Simulation summary

a mean-field microkinetic model on rev-vdW-DF2 (worse than guessing on published processes) gives HfSi thermal ALD on HfSi(210), Si-terminated (axes b < c < a), Hf(N(CH3)2)4 dose followed by SiH4 dose (doses: 10 Pa for 2 s then 100 Pa for 10 s, with 5 s purges) (remark: this model missed its lab check; growth from the precursor alone may be false; the model has no sink for the precursor's carbon, so any that stays limits growth; saturation is unsure, as dense layers rebuild the surface; no growth of HfSi, with solid C favoured; that may be false, as this functional puts deposition too far uphill) a net Hf gain per ALD cycle at a substrate temperature of 200 °C of 0.013 atoms/nm², a net Si gain per ALD cycle at a substrate temperature of 200 °C of 0.026 atoms/nm², a net Hf gain per ALD cycle at a substrate temperature of 400 °C of 0.00 atoms/nm² and a net Si gain per ALD cycle at a substrate temperature of 400 °C of 0.00 atoms/nm².